First-principles data

La₄Te₃I₂ (P3̄m1, no. 164) by vdW-DF3-opt2 => density ρ 6.13 g/cm³, DOS at the Fermi level 0.548 per eV per atom
cotunnite-type BaBrCl by r²SCAN+rVV10 => density ρ 4.33 g/cm³, energy relative to competing phases 82 meV atom⁻¹, crystal binding energy relative to isolated atoms 4.42 eV atom⁻¹ [measured: BaBrCl (Pnma): density 4.5 g/cm³ (Eu-doped)]
Pr2CoAlO6 (R-3) by r2SCAN => αV/3 at 300 K (r2SCAN, full QHA) 7.8 ppm/K, r²SCAN fraction of the positive part of CTE(300 K) compensated by modes with γi < 0 0.0 %
Re₃S₂Br₅ (R3, no. 146) by HSE06 => theoretical direct band gap 2.88 eV
Cs₄K₃Fe₂F₁₁ (I4/mmm, no. 139) by r²SCAN+U => net magnetic moment μ 0.00 μB per atom
CsMgFeSe₃ (Cmcm, no. 63) by r²SCAN+rVV10 => net magnetic moment μ 0.00 μB per atom
KNi₃P₂ (C2/m, no. 12) by r2SCAN => atomic volume 16.3 Å³ per atom
MnHfO₂F₂ (I4₁md, no. 109) by a study of an altermagnet's splitting in HSE06 (with r²SCAN+U's k-mesh correction) (remark: from a coarse k-mesh) => HSE06 mean altermagnetic band splitting 0.054 eV
H4P3O3Cl7 (P1) by r²SCAN+rVV10 => formation enthalpy -0.98 eV atom⁻¹
K₅V₄Mo₇O₃₁ (Amm2, no. 38) by r2SCAN => atomic volume 12.1 Å³ per atom
cubic Na₃SbSe₄ by r²SCAN+rVV10 => net magnetic moment μ 0.00 μB per atom
K3OBr (Pm-3m) by r²SCAN+rVV10 => atomic volume 27.3 Å³ per atom